Calculated properties

At the DFT-PBE level, Si$_{5}$C$_{4}$Ge [I$\bar{4}$] (biaxially strained by -0.5% in the (001) plane) shows a unit-cell parameter a of 7.236 Å, a unit-cell edge length c of 4.640 Å, a ρ of 3.570 g/cc, an average nearest-neighbor distance ⟨d$_{NN}$⟩ of 1.955 Å, a distance from germanium to the closest atom in its first coordination shell of 2.266 Å and a largest Ge–ligand distance in the first coordination shell of 2.266 Å.

At the DFT-PBEsol level, the scandium barium copper oxide ScBa$_{2}$Cu$_{3}$O$_{7}$ [Pmmm] (under 8 GPa) shows a unit-cell parameter a of 3.673 Å, a b-axis length of 3.775 Å, a unit-cell edge length c of 11.08 Å, a ρ of 6.725 g/cc, an average nearest-neighbor distance ⟨d$_{NN}$⟩ of 2.015 Å and a distance from copper to the closest atom in its first coordination shell of 1.842 Å.

According to DFT-PBEsol, the tungsten molybdenum silicide WMoSi$_{4}$ [C2/m] (uniaxial strain ε = +1% along [100]) has a unit-cell parameter a of 8.542 Å, a b-axis length of 3.194 Å, a unit-cell edge length c of 6.403 Å, a ρ of 8.068 g/cc, an average nearest-neighbor distance ⟨d$_{NN}$⟩ of 2.604 Å and a distance from tungsten to the closest atom in its first coordination shell of 2.606 Å.

According to DFT-PBE, ScGa3N4 [P-6m2] has a unit-cell parameter a of 3.477 Å, a unit-cell edge length c of 9.128 Å, a ρ of 5.389 g/cc, an average nearest-neighbor distance ⟨d$_{NN}$⟩ of 2.008 Å, a distance from nitrogen to the closest atom in its first coordination shell of 2.007 Å and a largest N–ligand distance in the first coordination shell of 2.332 Å.

According to DFT-r2SCAN, C15 TaV$_{2}$ [Fd$\bar{3}$m] has a unit-cell parameter a of 7.101 Å, a ρ of 10.49 g/cc, an average nearest-neighbor distance ⟨d$_{NN}$⟩ of 2.655 Å, a distance from tantalum to the closest atom in its first coordination shell of 2.944 Å and a largest Ta–ligand distance in the first coordination shell of 3.075 Å. Experiment gives it a = 7.16 Å (MgCu2 type, neutron diffraction).

At the DFT-PBE level, the Ba-Sr-Bi compound BaSrBi [Imm2] shows a unit-cell parameter a of 5.257 Å, a b-axis length of 5.303 Å, a unit-cell edge length c of 18.70 Å, a ρ of 5.529 g/cc and an average nearest-neighbor distance ⟨d$_{NN}$⟩ of 3.538 Å.

At the DFT-PBEsol level, the V-Cr-Fe compound V$_{2}$CrFe [P4/mmm] shows a unit-cell parameter a of 2.849 Å, a unit-cell edge length c of 5.704 Å, a ρ of 7.522 g/cc and an average nearest-neighbor distance ⟨d$_{NN}$⟩ of 2.464 Å.

At the DFT-r2SCAN level, SnSi7 [P3m1] (-1% biaxial strain in the (0001) plane) shows a unit-cell parameter a of 3.891 Å, a unit-cell edge length c of 13.04 Å, a ρ of 3.064 g/cc, an average nearest-neighbor distance ⟨d$_{NN}$⟩ of 2.377 Å, a distance from silicon to the closest atom in its first coordination shell of 2.349 Å and a largest Si–ligand distance in the first coordination shell of 2.584 Å.

According to DFT-PBEsol, HgZn$_{3}$S$_{2}$Te$_{2}$ [P3m1] (biaxially strained by -0.5% in the (0001) plane) has a unit-cell parameter a of 4.073 Å, a unit-cell edge length c of 13.78 Å, a ρ of 6.005 g/cc, an average nearest-neighbor distance ⟨d$_{NN}$⟩ of 2.453 Å, a distance from mercury to the closest atom in its first coordination shell of 2.494 Å and a largest Hg–ligand distance in the first coordination shell of 2.747 Å.

According to DFT-PBEsol, the sodium indium sulfide NaInS$_{2}$ [R$\bar{3}$m] (biaxially strained by +2% in the (0001) plane) has a unit-cell parameter a of 3.876 Å, a unit-cell edge length c of 19.62 Å, a ρ of 3.942 g/cc, an average nearest-neighbor distance ⟨d$_{NN}$⟩ of 2.716 Å, a distance from indium to the closest atom in its first coordination shell of 2.656 Å and a largest In–ligand distance in the first coordination shell of 2.656 Å. When unstrained NaInS2 (α-NaFeO2 type, R-3m) is measured, a = 3.803, c = 19.89 Å (X-ray diffraction).

According to DFT-r2SCAN, YLuAl2O6 [P21/c] has a unit-cell parameter a of 8.765 Å, a b-axis length of 5.224 Å, a unit-cell edge length c of 5.265 Å, a ρ of 5.704 g/cc, an average nearest-neighbor distance ⟨d$_{NN}$⟩ of 1.845 Å and a conventional-cell β of 91.56 degrees.

According to DFT-PBE, t-ZrO$_{2}$ (biaxially strained by +3.6% in the (001) plane) has a unit-cell parameter a of 3.753 Å, a unit-cell edge length c of 5.216 Å, a ρ of 5.570 g/cc, an average nearest-neighbor distance ⟨d$_{NN}$⟩ of 2.114 Å, a distance from zirconium to the closest atom in its first coordination shell of 2.114 Å and a largest Zr–ligand distance in the first coordination shell of 2.114 Å. As measured, unstrained ZrO2 (tetragonal, P42/nmc) has a = 5.11 Å (face-centred fluorite-type cell) and a density of 6.1 g/cm³ (theoretical density).

At the DFT-PBE level, a sheet of HfZrSe2Te2 (+1.5% uniaxial strain along a shortest lattice vector) shows a unit-cell parameter a of 3.928 Å, a b-axis length of 6.687 Å, an average nearest-neighbor distance ⟨d$_{NN}$⟩ of 2.761 Å, a vertical distance between the top and bottom atoms of 3.676 Å, a distance from selenium to the closest atom in its first coordination shell of 2.681 Å and a largest Se–ligand distance in the first coordination shell of 2.719 Å.

According to DFT-PBEsol, the Co-Ni-Cu compound CoNi$_{2}$Cu [P2/m] (uniaxial strain ε = -2.4% along [010]) has a unit-cell parameter a of 4.341 Å, a b-axis length of 2.384 Å, a unit-cell edge length c of 4.359 Å, a ρ of 9.487 g/cc, an average nearest-neighbor distance ⟨d$_{NN}$⟩ of 2.384 Å and a distance from nickel to the closest atom in its first coordination shell of 2.384 Å.

According to DFT-PBE, the barium lead zirconium oxide BaPbZr$_{2}$O$_{6}$ [P4/mmm] (biaxially strained by +0.5% in the (001) plane) has a unit-cell parameter a of 4.231 Å, a unit-cell edge length c of 8.390 Å, a ρ of 6.888 g/cc, an average nearest-neighbor distance ⟨d$_{NN}$⟩ of 2.277 Å, a distance from lead to the closest atom in its first coordination shell of 2.971 Å and a largest Pb–ligand distance in the first coordination shell of 2.992 Å.

At the PBE+D3(BJ) level, In3GaSe2S2 [P3m1] (-3% biaxial strain in the (0001) plane) shows a unit-cell parameter a of 3.770 Å, a unit-cell edge length c of 16.58 Å, a ρ of 5.177 g/cc, an average nearest-neighbor distance ⟨d$_{NN}$⟩ of 2.526 Å, a distance from selenium to the closest atom in its first coordination shell of 2.479 Å and a largest Se–ligand distance in the first coordination shell of 2.608 Å.